Calculated properties

PtCu6 in I4/mmm, no. 139
functional: MEAM (force field)
remark: doubtful: it relaxed to a cell whose proportions differ from the given one's by over 8%; without LO-TO splitting
highest-frequency Γ mode without LO–TO splitting: 216 cm^-1

BaSbP2 in C2/m, no. 12
functional: LAK
remark: doubtful: it includes the strain energy of another functional's geometry
formation energy per atom: -0.67 eV per atom

PbFCl-type TbOCl
functional: PBEsol
maximum spin magnetic moment on a single atom: 5.806 μ_B

NbMn2 Laves phase, neutral v_Nb, 36 atoms/cell
functional: PBEsol
electronic density of states near the Fermi level (within about 0.4 eV): 1.366 states/eV per atom

Ba4SSe3(11-20) slab in R-3m, no. 166, 4.6 Å thin film
functional: HSE06
surface energy: 0.52 J m-2

SrPbZr3O8 in Cm, no. 8
functional: vdW-DF3-opt1
volume: 15.4 A^3/atom

CaMnC2O6 in R-3, no. 148, Ag_Ca, on 1 of 4 sublattice sites
functional: HSE06
remark: doubtful: it includes the strain energy of another functional's geometry
substitution energy: 7.90 eV

YRhZn, film with its surfaces parallel to the (10-10) planes, thickness ≈ 12 Å, indices referred to the ordered cell
functional: optB88-vdW
electron work function: 3.37 eV

Ge3Se5O in P1
functional: r2SCAN
volume: 25.5 A^3/atom

rutile-type SiO2(1 0 0) slab, 8.4 Å thin film
functional: r2SCAN
conduction band minimum below the vacuum level: 3.45 eV
experimental value: SiO2 (amorphous): electron affinity = 0.9 eV (298 K)

Rb2MgCdF6(1 1 0) slab in Fm-3m, no. 225, 9.0 Å thin film
functional: r2SCAN
computed Eg^dir: 3.378 eV

MoAs2(1 0 0) slab in Cmc21, no. 36, 9.7 Å thin film
functional: MS1
electron work function: 4.06 eV

Ca2Zn3Ga4Al in P-4m2, no. 115, neutral v_Zn (8-fold site), 30-atom supercell, elemental reference states
functional: HSE06
remark: doubtful: it includes the strain energy of another functional's geometry
formation energy: 1.36 eV

SrCa2Ga9 in R-3m
functional: SG4
volume: 20.1 A^3/atom

ScAlGe(1 0 0) slab in C2/m, no. 12, 12.3 Å thin film
functional: LDA
remark: doubtful: it includes the strain energy of another functional's geometry
surface energy: 1.22 J m-2

MgBeSn2As4(1 0 0) slab in I-4, no. 82, 14.4 Å thin film
functional: HISS
computed band gap: 1.60 eV

EuIr2Si2 in I4/mmm, no. 139
functional: PBEsol+U
electronic density of states near the Fermi level (within about 0.2 eV): 0.333 states/eV per atom
spin polarization P close to the Fermi level: 11.78 %
maximum spin magnetic moment on a single atom: 6.667 μ_B

BaIn3Bi2(1 1 0) slab in C2/m, no. 12, 10.6 Å thin film
functional: PBEsol
electron work function: 3.45 eV

InSbGeTe4 in R3m, no. 160, 2D form, 1-layer-thick film
functional: SCAN
remark: doubtful: it includes the strain energy of another functional's geometry
formation energy per atom: -0.14 eV per atom

CoRuCuAl3 in I4/mmm, no. 139
functional: r2SCAN
remark: doubtful
excess enthalpy over a mechanical mixture of P4/mmm Ru2CuAl3 and P4/mmm Co2CuAl3: 6.922 meV/atom

MoPt2Si2Ge in Pmc21, (010) surface, 9.3 Å film
functional: HSE06
computed band gap: 0.00 eV

NaBeP in P63/mmc, (11-20) surface, 5.5 Å film
functional: SOGGA
surface energy: 1.11 J m-2

CrPd6Zn in Pmmm, no. 47, Ni_Pd (next to 2 Cr, 8 Pd and 2 Zn), on 1 of 24 sublattice sites
functional: PBEsol
substitution energy: 0.32 eV

MgLa12Al3 in P4/mmm, no. 123, neutral Mg_La (site 1 of 5), 32 atoms/cell
functional: HSE06
electronic density of states near the Fermi level (within about 0.4 eV): 0.956 states/eV per atom